First-principles data

compound	space group	system	method	remark	net magnetization [μ_B/atom]
EuFCl	P4/nmm	(100) surface, 6.0 Å film	HSEsol	-	2.3
trigonal NaMgCuF6 (sodium magnesium copper fluoride)	P312	-	r2SCAN+rVV10	-	0.2
EuRu2As2 (europium ruthenium arsenide)	-	(101)-oriented film, ≈8-Å-thick layer	PBEsol	-	1.4
LiFeSi2O6	C2/c	-	r2SCAN	not the ground state	0.5
rhombohedral VMn3Te8 (vanadium manganese telluride)	R-3m	2D sheet, 2L	vdW-DF-C09	-	0.9
Co4NiCu2	R3m	(11-20) surface, 6.1 Å film	PBEsol	-	1.1
EuPd3	Pm-3m	(111) surface, 9.5 Å film	PBEsol	-	1.6
FeCoNi2	P-3m1	(11-20) surface, 7.4 Å film	optB88-vdW	-	1.4
tetragonal Ni8In intermetallic	I4/mmm	(100) facet, 7.6 Å thick layer	BEEF-vdW	-	0.5
trigonal Mg2CoBr6 (magnesium cobalt bromide)	P-31m	2D sheet, 2L	HSEsol	-	0.3
monoclinic FeCo4Ni8 intermetallic	C2/m	(100) facet, 11.7 Å thick layer	r2SCAN	-	1.2
monoclinic Pt4S3Se7V	Cm	2D sheet, 2L	rVV10	-	0.1